Calculated properties

[PBEsol] B12BaY (space group P4/mmm), Ga-on-B substitution (Ga(B)) (site 1 of 3), 1 in every 24 substituted: energy of substitution = 2.53 eV